formula, symmetry, functional, Fermi-level DOS projected onto Cr 3d orbitals (per eV per Cr atom), Fermi-level DOS projected onto Pd 4d orbitals (per eV per Pd atom), Fermi-level DOS projected onto Bi 6s orbitals (per eV per Bi atom), Fermi-level DOS projected onto Bi 6p orbitals (per eV per Bi atom)
CrPd14Bi, P4/mmm, r2SCAN meta-GGA, 1.82, 1.21, 0.11, 0.30